LiAg3O2 [Ibam, no. 72] | r2SCAN meta-GGA | density ρ: 7.18 g/cc | decomposition energy (negative if stable): -26 meV/atom | cohesive energy Ec: 3.31 eV per atom [experiment: density 7.04 g/cm³]
Pt5Si2 [Immm, no. 71] | r2SCAN meta-GGA | cell volume per atom: 15.8 A^3/atom
WRu3Ga2 [C2/m, no. 12] | r2SCAN meta-GGA | density ρ: 12.41 g/cc | decomposition energy (negative if stable): -11 meV/atom | cohesive energy Ec: 5.73 eV per atom | DOS at the Fermi level: 0.064 per eV per atom
Mg2FeAl3S8 [R3m] | r2SCAN meta-GGA | total magnetic moment per atom: 0.00 μB/atom
EuYbAg2Sb2 [P3m1, no. 156] | r2SCAN meta-GGA | density ρ: 8.49 g/cc | decomposition energy (negative if stable): 3 meV/atom | cohesive energy Ec: 3.32 eV per atom | DOS at the Fermi level: 0.18 per eV per atom
AsN [Pca21, no. 29] | HSE06 hybrid DFT | computed band gap: 2.34 eV
NiFe2TiO6 [R3] | r2SCAN+U | computed band gap: 2.53 eV
RbInTiF6 [F-43m, no. 216] | r2SCAN+U | cell volume per atom: 17.5 A^3/atom
Cs2LaBiS4 [R-3m, no. 166] | r2SCAN+rVV10 | ΔHf: -1.56 eV per atom
YNi4Si [Cmmm, no. 65] | derived from the RPA on formation and cohesion (on PBEsol's orbitals) | −ΔHf per unit mass (RPA): 0.914 kJ/g
CsMnCl3 [Pm-3m, no. 221] | r2SCAN+U+rVV10 fit to orders, mean field | T_N^MF (total-energy mapping): 122 K
SmRhIn2 [Cmcm, no. 63] | r2SCAN meta-GGA | density ρ: 9.05 g/cc | decomposition energy (negative if stable): -20 meV/atom | DOS at the Fermi level: 0.55 per eV per atom
MnFeCrS4 [Imma, no. 74] | r2SCAN meta-GGA | highest magnetic moment on any atom: 3.93 μB | net magnetization: 0.27 T | spin polarization ratio at the Fermi energy (absolute value): 100 % | energy gain of the FM state over the most stable alternative spin configuration: -132 meV per magnetic atom
Cs2RhS2 [Ibam, no. 72] | r2SCAN+rVV10 | ΔHf: -0.84 eV per atom
half-Heusler LiInSn [F-43m, no. 216] | GGA-PBE | density ρ: 5.08 g/cc | decomposition energy (negative if stable): -1 meV/atom | cohesive energy Ec: 2.59 eV per atom | DOS at the Fermi level: 0.068 per eV per atom
HfO2 [P42/nmc], gap: HSE06, wavelength: 589, thickness: 500 | r2SCAN with independent particles and HSE06's gap, at 589 nm | index of refraction at λ = 589 nm (if hν is below the direct bandgap): 2.14 | double refraction at 589 nm (if that is longer than the direct-gap wavelength): 0.094
RbHgCl3 [Pm-3m, no. 221] | r2SCAN meta-GGA | shear modulus: 12 GPa | Young's modulus of elasticity: 32 GPa
RbBiHgF6 [P-6, no. 174] | r2SCAN meta-GGA | ΔHf: -2.38 eV per atom
GdNi4B [P6/mmm] | r2SCAN meta-GGA | ΔHf: -0.44 eV per atom
Li5Ni2Cu13 [R-3m] | r2SCAN meta-GGA | cell volume per atom: 11.6 A^3/atom
GdTiAsO6 [P312] | r2SCAN+U (remark: the magnetic order is undecided) | total magnetic moment per atom: 0.78 μB/atom
MnFe2Se4 [I-42m] | r2SCAN meta-GGA | computed band gap: 0.25 eV
scheelite-type SrMoO4 [I41/a, no. 88] | HSE06 hybrid DFT | computed band gap: 5.23 eV
rock-salt CsBr [Fm-3m] | GGA-PBE | total magnetic moment per atom: 0.00 μB/atom
Co4Be3As [Im-3m] | GGA-PBEsol | ΔHf: -0.35 eV per atom
Co2As [P4/nmm, no. 129] | r2SCAN meta-GGA | ΔHf: -0.01 eV per atom [experiment: Co2As (phase not stated): formation enthalpy -13.5 kcal/mol (298 K)]
Li2ThN2 [P-3m1, no. 164] | r2SCAN meta-GGA | ΔHf: -1.21 eV per atom
CaMo6Se2S6 [R-3] | r2SCAN meta-GGA (remark: the magnetic order is undecided) | highest magnetic moment on any atom: 0.14 μB | net magnetization: 0.06 T | spin polarization ratio at the Fermi energy (absolute value): 15 % | energy gain of the FM state over the most stable alternative spin configuration: 2 meV per magnetic atom
NiNbTe2 [Pmna, no. 53] | GGA-PBE | density ρ: 6.90 g/cc | decomposition energy (negative if stable): -38 meV/atom | cohesive energy Ec: 4.59 eV per atom | DOS at the Fermi level: 0.62 per eV per atom
spinel Co2GeO4 | r2SCAN+U+rVV10 (remark: the magnetic order is undecided) | total magnetic moment per atom: 0.00 μB/atom
RbAuCl2 [C2/m, no. 12] | HSE06 with spin-orbit coupling | computed band gap: 4.18 eV
LiSrBO3 [C2/m, no. 12] | HSE06 hybrid DFT | computed band gap: 5.85 eV [experiment: LiSrBO3 (P21/c): optical gap 5.81 eV (powder, sol-gel phosphor host, Gd-doped samples studied, diffuse reflectance)]